With a hydrogen-like model (on r²SCAN's band mass), we obtain for a bromine interstitial defect in iridium silicide Ir<sub>3</sub>Si<sub>5</sub> [#14] (remark: a hydrogen-like estimate) a defect's donor level, below the conduction-band bottom of 0.03 eV.